1. amorphous phase of In-Ga-Zn-O with 2:3:1 cation stoichiometry, O atom (bonded to 1 In, 2 Ga and 1 Zn; 2.76 Å from the defect) at an O vacancy holding two H (charge +2; as one H on metal and a hydroxyl; the missing O was bonded to 2 In and 1 Ga; nearest metals Ga at 1.8 Å, In at 2.1 Å, In at 2.5 Å, Ga at 2.9 Å and Zn at 3.1 Å): r2SCAN meta-GGA (remark: such values missed their lab check; a learned potential made the glass) ¹⁷O quadrupole coupling constant (C_Q) 3.16 MHz, EFG asymmetry parameter η 0.39
2. amorphous In-Ga-Zn oxide (In:Ga:Zn = 3:2:1), O atom (bonded to 1 In and 3 Ga at 1.90 to 2.22 Å), defect-free, quenched sample 4: r²SCAN with semicore states (remark: such values missed their lab check; a learned potential made the glass) ¹⁷O quadrupole coupling constant (C_Q) 3.89 MHz
3. amorphous Ga-Zn oxide (Ga:Zn = 5:1), O atom (bonded to 2 Ga and 1 Zn at 1.81 to 1.94 Å) (the lower in coupling of 2 such), defect-free, quenched sample 5: r²SCAN with semicore states (remark: such values missed their lab check; a learned potential made the glass; the sign means little, as η is near 1) ¹⁷O quadrupole coupling constant (C_Q) 4.87 MHz
4. indium gallium oxide (amorphous, 1 In per 2 Ga), O atom (bonded to 1 In and 2 Ga; 3.41 Å from the defect) at an O vacancy holding one H (charge +1; as H on metal; the missing O was bonded to 2 In and 1 Ga; nearest metals Ga at 1.9 Å, In at 2.7 Å, Ga at 3.0 Å, Ga at 3.2 Å and In at 3.2 Å): r2SCAN meta-GGA (remark: such values missed their lab check; a learned potential made the glass) ¹⁷O quadrupole coupling constant (C_Q) 5.65 MHz, EFG asymmetry parameter η 0.71